DFT results

Crystal	Space group	System	Functional	Remark	Result
As4La2MnPt3	P-4m2	neutral As vacancy (site 3 of 3), 30-atom cell	DFT-PBEsol	not the ground state	near-Fermi-level density of states (DOS, window half-width ≈ 0.4 eV) 0.473 states/eV per atom; spin polarization near the Fermi level -13.31 %; net spin magnetic moment per cell 11.74 Bohr magnetons; highest spin moment of any atom 3.694 Bohr magnetons
CoNi6Sb	P4/mmm	-	rMS-RPBEl	-	near-Fermi-level density of states (DOS, window half-width ≈ 0.4 eV) 0.876 states/eV per atom; spin polarization near the Fermi level -56.01 %; highest spin moment of any atom 1.984 Bohr magnetons
Cu2NbZn3	P4/mmm	Cd-on-Zn substitution (14-fold site), 1 in 12	DFT (r2SCAN)	-	near-Fermi-level density of states (DOS, window half-width ≈ 0.4 eV) 0.340 states/eV per atom
Ta3NbS8	R-3m	-	DFT (LDA)	-	near-Fermi-level density of states (DOS, window half-width ≈ 0.4 eV) 0.486 states/eV per atom
ordered Ga2.5Al1.5N3As	P3m1	Ge-on-As substitution (next to 4 Ga), 1 in 6	DFT (r2SCAN)	-	near-Fermi-level density of states (DOS, window half-width ≈ 0.4 eV) 0.092 states/eV per atom
Cu2Al3	P-3m1	Pd substituting for Cu, 1 in 12	DFT (LDA)	-	near-Fermi-level density of states (DOS, window half-width ≈ 0.4 eV) 0.269 states/eV per atom
Cr2FeGaN	P4/mmm	-	r2SCAN+rVV10	-	near-Fermi-level density of states (DOS, window half-width ≈ 0.4 eV) 0.701 states/eV per atom; spin polarization near the Fermi level -0.74 %; highest spin moment of any atom 2.278 Bohr magnetons
C15 TaV2	-	In-on-vanadium substitution, 1 in 16	DFT-PBEsol	-	near-Fermi-level density of states (DOS, window half-width ≈ 0.4 eV) 0.961 states/eV per atom
A15 Nb3Sn	Pm-3n	Y substituting for Nb, 1 in 24	DFT (r2SCAN)	-	near-Fermi-level density of states (DOS, window half-width ≈ 0.4 eV) 1.052 states/eV per atom
CGe2Si3	Imm2	neutral C vacancy, 30-atom cell	DFT (r2SCAN)	-	near-Fermi-level density of states (DOS, window half-width ≈ 0.4 eV) 0.131 states/eV per atom
CdSn2Te3	I4/mmm	Ge-on-Sn substitution, 1 in 10	DFT (LDA)	-	near-Fermi-level density of states (DOS, window half-width ≈ 0.4 eV) 0.226 states/eV per atom
In4Sb3Se	I-42m	neutral In-on-Se antisite, 32-atom cell	DFT (r2SCAN)	-	near-Fermi-level density of states (DOS, window half-width ≈ 0.4 eV) 0.158 states/eV per atom
Ag2AsMgS4	I-4	-	DFT-PBEsol	-	near-Fermi-level density of states (DOS, window half-width ≈ 0.4 eV) 0.307 states/eV per atom
Al4GePt3Sr2	P-4m2	Pb-on-Ge substitution, 1 in 4	DFT (r2SCAN)	-	near-Fermi-level density of states (DOS, window half-width ≈ 0.4 eV) 0.459 states/eV per atom
Mg3La3PdAu2	P31m	-	HISS	-	near-Fermi-level density of states (DOS, window half-width ≈ 0.4 eV) 0.689 states/eV per atom
lead dioxide	Pnma	Cu-on-Pb substitution, 1 in 8	DFT-PBEsol	-	near-Fermi-level density of states (DOS, window half-width ≈ 0.4 eV) 0.282 states/eV per atom; spin polarization near the Fermi level 8.50 %; net spin magnetic moment per cell 0.987 Bohr magnetons; highest spin moment of any atom 0.361 Bohr magnetons
IrO5SrZn	C2/c	neutral O vacancy (site 1 of 3), 32-atom cell	hybrid DFT (HSE06)	-	near-Fermi-level density of states (DOS, window half-width ≈ 0.4 eV) 0.033 states/eV per atom; spin polarization near the Fermi level -80.09 %; net spin magnetic moment per cell 2 Bohr magnetons; highest spin moment of any atom 1.005 Bohr magnetons
GaIn5Se2Te4	P3m1	-	DFT (LDA)	-	near-Fermi-level density of states (DOS, window half-width ≈ 0.4 eV) 0.432 states/eV per atom
TaW2	I4/mmm	-	DFT (r2SCAN)	-	near-Fermi-level density of states (DOS, window half-width ≈ 0.4 eV) 0.428 states/eV per atom
PdPuZn	Imma	-	PBEsol+SOC	-	near-Fermi-level density of states (DOS, window half-width ≈ 0.4 eV) 1.827 states/eV per atom; highest spin moment of any atom 4.887 Bohr magnetons; magnitude of the largest atomic orbital magnetic moment 2.279 Bohr magnetons
BiIn3Te4	I4/mmm	neutral Bi vacancy, 32-atom cell	DFT (LDA)	-	near-Fermi-level density of states (DOS, window half-width ≈ 0.4 eV) 0.481 states/eV per atom
FeMn2Ni6Pt3	P4/mmm	Ge-on-Ni substitution (next to 4 Mn, 4 Ni and 4 Pt), 1 in 24	SOGGA	-	near-Fermi-level density of states (DOS, window half-width ≈ 0.4 eV) 0.860 states/eV per atom; spin polarization near the Fermi level -9.13 %; highest spin moment of any atom 3.401 Bohr magnetons
NiCu6Zn	P4/mmm	Pt substituting for Cu (site 1 of 2), 1 in 24	hybrid DFT (HSE06)	-	near-Fermi-level density of states (DOS, window half-width ≈ 0.4 eV) 0.265 states/eV per atom
CoMgZn11	P-1	neutral Zn vacancy (next to 2 Co and 8 Zn), 26-atom cell	hybrid DFT (HSE06)	-	near-Fermi-level density of states (DOS, window half-width ≈ 0.4 eV) 0.255 states/eV per atom
CaInMg	P4/nmm	-	mTASK	-	near-Fermi-level density of states (DOS, window half-width ≈ 0.4 eV) 0.396 states/eV per atom
C7GeSi8	Pmm2	neutral C vacancy (site 5 of 5), 64-atom cell	DFT-PBEsol	-	near-Fermi-level density of states (DOS, window half-width ≈ 0.4 eV) 0.089 states/eV per atom
Ti6InBi	Pm-3	neutral Bi-on-Ti antisite, 32-atom cell	hybrid DFT (HSE06)	-	near-Fermi-level density of states (DOS, window half-width ≈ 0.4 eV) 0.928 states/eV per atom
L12 Ni3Pt	Pm-3m	Sb-on-Pt substitution, 1 in 8	mBEEF	-	near-Fermi-level density of states (DOS, window half-width ≈ 0.4 eV) 0.743 states/eV per atom; spin polarization near the Fermi level -60.16 %; net spin magnetic moment per cell 21.81 Bohr magnetons; highest spin moment of any atom 0.942 Bohr magnetons
AgAl5	P3m1	neutral B interstitial, 48-atom cell	DFT-PBEsol	-	near-Fermi-level density of states (DOS, window half-width ≈ 0.4 eV) 0.371 states/eV per atom
Au6MgNi	P4/mmm	-	mBEEF	-	near-Fermi-level density of states (DOS, window half-width ≈ 0.4 eV) 0.451 states/eV per atom
Pt9Sc2Zn	P4/mmm	-	hybrid DFT (HSE06)	-	near-Fermi-level density of states (DOS, window half-width ≈ 0.4 eV) 0.547 states/eV per atom
CaRhZn	C2/m	neutral Ca vacancy, 36-atom cell	DFT (r2SCAN)	-	near-Fermi-level density of states (DOS, window half-width ≈ 0.4 eV) 0.515 states/eV per atom